Computed values

Cu₂HfSSe₂ (C2/m); DFT-HSE06; a-axis lattice constant: 18.87 angstrom; length of lattice vector b: 3.838 angstrom; c-axis lattice parameter: 6.860 angstrom; crystallographic density Dx: 6.657 g/cm³; average nearest-neighbor distance ⟨dNN⟩: 2.409 angstrom; angle between the a and c axes of the conventional cell: 95.44 °
Hf2MoRu (P4/mmm), Au substituting for Ru, 1 in 8; DFT-r2SCAN; a-axis lattice constant: 3.265 angstrom; c-axis lattice parameter: 6.614 angstrom; mean dopant–neighbour distance over the 8 closest atoms: 2.877 angstrom; lattice volume change on a per-atom basis: 0.831 %
PtGeS4 (P2/m); HSE06+D3; a-axis lattice constant: 5.665 angstrom; length of lattice vector b: 3.463 angstrom; c-axis lattice parameter: 5.955 angstrom; crystallographic density Dx: 5.629 g/cm³; average nearest-neighbor distance ⟨dNN⟩: 2.361 angstrom; Pt–neighbour distance averaged over the 6 closest atoms: 2.361 angstrom
Ba₂SH₂ (P3̄m1); DFT-r2SCAN; a-axis lattice constant: 4.511 angstrom; c-axis lattice parameter: 7.343 angstrom; crystallographic density Dx: 3.962 g/cm³; average nearest-neighbor distance ⟨dNN⟩: 2.811 angstrom; Ba–neighbour distance averaged over the 4 closest atoms: 2.755 angstrom